When germanium tetraiodide (#121) (under 6 GPa pressure) is calculated with SCAN+rVV10, the calculated electronic band gap is 0.7 eV.
When Sc₃NiZn₂ (#164) (under 9 GPa pressure) is calculated with HSE06 hybrid DFT, the calculated electronic band gap is 0.0 eV.